compound  symmetry  system  method  directionally averaged electron mobility at 300 K [cm² V⁻¹ s⁻¹]  electron mobility (strain-plane average, 300 K) [cm² V⁻¹ s⁻¹]  electron mobility μ<sub>⊥</sub> (perpendicular to the strained plane, T = 300 K) [cm² V⁻¹ s⁻¹]  lab value
ZnO  F-43m  -1% biaxial strain in the (001) plane  PBEsol on HSE06 bands + SOC  307.0  306.9  307.3  unstrained ZnO (wurtzite, P63mc): electron mobility 200 cm²/(V s) (bulk)